Computed values

reaction Ru(CH2CHCHCH2)(PhEt)(g) + 26/3 O3(g) → Ru(s) + 12 CO2(g) + 6 H2(g) + 2 H2O(g), PhEt: ethylbenzene; r2SCAN+rVV10//rev-vdW-DF2 (remark: this method missed its lab check, putting depositions too far uphill); reaction energy from total electronic energies: -66.94 eV; free energy change of the reaction at 200 °C, 1 bar of each gas: -73.94 eV; free energy change of the reaction at 300 °C, 1 bar of each gas: -75.26 eV; free energy change of the reaction at 400 °C, 1 bar of each gas: -76.58 eV
reaction 0.7234 W(s) + H2O2(g) → 0.04255 W17O47(s) + H2(g); RPBE//rev-vdW-DF2 (remark: not checked against measurements); reaction energy from total electronic energies: -4.19 eV; free energy change of the reaction at 200 °C, 1 bar of each gas: -4.08 eV; free energy change of the reaction at 300 °C, 1 bar of each gas: -4.02 eV; free energy change of the reaction at 400 °C, 1 bar of each gas: -3.96 eV
the reaction Rh(hfac)(CO)2(g) + 3 NH3(g) → Rh(s) + 3 HCN(g) + 4 CO(g) + 1/2 H2(g) + 6 HF(g), hfac: hexafluoroacetylacetonate; RPBE//rev-vdW-DF2 (remark: this method missed its lab check, putting depositions too far uphill); reaction energy from total electronic energies: 4.94 eV; free energy change of the reaction at 200 °C, 1 bar of each gas: -2.84 eV; free energy change of the reaction at 300 °C, 1 bar of each gas: -4.28 eV; free energy change of the reaction at 400 °C, 1 bar of each gas: -5.72 eV
reaction 2 MoOCl4(g) + 8/7 (CH3)2NNH2(g) → Mo2N(s) + 6/7 CO2(g) + 8/7 HCN(g) + 2/7 CO(g) + 1/14 N2(g) + 8 HCl(g); r2SCAN+rVV10//rev-vdW-DF2 (remark: this method missed its lab check, putting depositions too far uphill); reaction energy from total electronic energies: 4.08 eV; free energy change of the reaction at 200 °C, 1 bar of each gas: -1.58 eV; free energy change of the reaction at 300 °C, 1 bar of each gas: -2.57 eV; free energy change of the reaction at 400 °C, 1 bar of each gas: -3.56 eV
the reaction Ir(hfac)(CO)2(g) + 5 NH3(g) → Ir(s) + 2 CO2(g) + 5 HCN(g) + 5/2 H2(g) + 6 HF(g), hfac: hexafluoroacetylacetonate; optB88-vdW//rev-vdW-DF2 (remark: this method missed its lab check, putting depositions too far uphill); reaction energy from total electronic energies: 5.62 eV; free energy change of the reaction at 200 °C, 1 bar of each gas: -2.14 eV; free energy change of the reaction at 300 °C, 1 bar of each gas: -3.52 eV; free energy change of the reaction at 400 °C, 1 bar of each gas: -4.91 eV
the reaction Ti(CH3CH(CH3)O)4(g) + 4 SiH3Cl(g) → TiSi2(s) + 4 CH3C(CH3)O(g) + 2 SiCl2(g) + 8 H2(g); rev-vdW-DF2 (remark: this method missed its lab check, putting depositions too far uphill); reaction energy from total electronic energies: 7.77 eV; free energy change of the reaction at 200 °C, 1 bar of each gas: 0.88 eV; free energy change of the reaction at 300 °C, 1 bar of each gas: -0.35 eV; free energy change of the reaction at 400 °C, 1 bar of each gas: -1.58 eV
reaction Mo(C6H6)2(g) → Mo(s) + C6H6(g) + 3 C2H2(g); optB88-vdW//rev-vdW-DF2 (remark: this method missed its lab check, putting depositions too far uphill); reaction energy from total electronic energies: 5.44 eV; free energy change of the reaction at 200 °C, 1 bar of each gas: 2.65 eV; free energy change of the reaction at 300 °C, 1 bar of each gas: 2.12 eV; free energy change of the reaction at 400 °C, 1 bar of each gas: 1.59 eV
reaction Cu(hfac)2(g) + 3 AlH3(N(CH3)3)(g) → CuAl(s) + 2 AlH2(hfac)(g) + 3 N(CH3)3(g) + 5/2 H2(g), hfac: hexafluoroacetylacetonate; r2SCAN+rVV10//rev-vdW-DF2 (remark: this method missed its lab check, putting depositions too far uphill); reaction energy from total electronic energies: -3.12 eV; free energy change of the reaction at 200 °C, 1 bar of each gas: -5.53 eV; free energy change of the reaction at 300 °C, 1 bar of each gas: -5.98 eV; free energy change of the reaction at 400 °C, 1 bar of each gas: -6.44 eV